Within MACE-MPA-0 (machine-learned potential), In4AlP4Sb in R3m (-0.5% uniaxial strain along [0001]) is found to have a volume of 26.9 Å³ per atom.
Within HISS, 2H-NbSe2 (uniaxially strained by +4.5% along [1-100]) is found to have a density of states within about 0.2 eV of the Fermi level of 0.774 states/eV per atom.